We ran HSE06 + spin-orbit coupling on conduction electrons in orthorhombic AlNaP₂S₆ (Fdd2) and found that its Seebeck coefficient α for a doping density of 1e+18/cm³ at 900 K is -651 μV K⁻¹, its Seebeck coefficient α for a doping density of 1e+19/cm³ at 900 K is -453 μV K⁻¹, its Seebeck coefficient α for a doping density of 1e+20/cm³ at 900 K is -257 μV K⁻¹ and its Seebeck coefficient α for a doping density of 1e+21/cm³ at 900 K is -75 μV K⁻¹.

We ran DFT-HSE06 on holes in trigonal Bi₂Li₃Pr (P3̄m1) and found that its Seebeck coefficient α for a doping density of 1e+18/cm³ at 900 K is -1 μV K⁻¹, its Seebeck coefficient α for a doping density of 1e+19/cm³ at 900 K is 11 μV K⁻¹ and its Seebeck coefficient α for a doping density of 1e+20/cm³ at 900 K is 91 μV K⁻¹.

When conduction electrons in tetragonal La₃N₅W (I4/mcm) is calculated with HSE06 + spin-orbit coupling, the Seebeck coefficient α for a doping density of 1e+18/cm³ at 900 K is -756 μV K⁻¹, the Seebeck coefficient α for a doping density of 1e+19/cm³ at 900 K is -560 μV K⁻¹, the Seebeck coefficient α for a doping density of 1e+20/cm³ at 900 K is -362 μV K⁻¹ and the Seebeck coefficient α for a doping density of 1e+21/cm³ at 900 K is -165 μV K⁻¹.

When holes in monazite-type CaO₄S is calculated with r2SCAN + spin-orbit coupling (remark: The holes are so heavy that they may hop rather than move in bands, which the calculation assumes), the Seebeck coefficient α for a doping density of 1e+18/cm³ at 900 K is 839 μV K⁻¹, the Seebeck coefficient α for a doping density of 1e+19/cm³ at 900 K is 640 μV K⁻¹, the Seebeck coefficient α for a doping density of 1e+20/cm³ at 900 K is 442 μV K⁻¹ and the Seebeck coefficient α for a doping density of 1e+21/cm³ at 900 K is 243 μV K⁻¹.